Calculated properties

When trigonal AcCr(PO4)2 (P-3, #147) is calculated with r2SCAN+U shifted to the HSE06 gap, the refractive index at 589 nm (E ⊥ c) is 1.78 and the n (E ∥ c, λ = 589 nm) is 1.80.